DFT results

| Formula | Space group | System | Theory | Density of states within about 0.2 eV of the Fermi energy [states/eV per atom] |
|---|---|---|---|---|
| (101)-oriented Rh5Hf4Sc surface | P4/mmm | 12.6 Å slab | r2SCAN | 0.763 |
| LaYAgCu | F-43m | (110) surface, 12.7 Å film | LDA (VWN) | 0.996 |